Calculated properties

MS-B86bl gives AgI4LiNa2 (I-42m, no. 121) (remark: doubtful: it includes the strain energy of another functional's geometry) a ΔH_mix relative to LiAg3I4 (I-42m) and LiNa3I4 (I-42m) of 7.162 meV/atom.